Computed values

Li₇O₂Cl₃ (No. 139); DD-RSH-CAM; calculated bandgap 8.65 eV